DFT results

SiC (space group P63mc), Cl on C's site at the C core of the Frank partial of vacancy type, 4H polytype, Burgers vector 1/4[0001], line along ⟨11-20⟩, fault plane (0001), lowest core structure found, one defect per 12.3 Å of line
functional: HSE06 on r²SCAN geometries
remark: not checked against measurements
ground-state charge of the core-segregated defect with EF at the middle of the band gap: 0.00 e
most stable charge state in the bulk with the Fermi level at mid-gap: 3 e
charge transition level ε(+1/0) at the dislocation core, relative to the bulk VBM: 1.20 eV
charge transition level ε(+3/+2) in the bulk, relative to the VBM: 1.85 eV
charge transition level ε(+2/+1) in the bulk, relative to the VBM: 2.23 eV
charge transition level ε(+1/0) in the bulk, relative to the VBM: 2.52 eV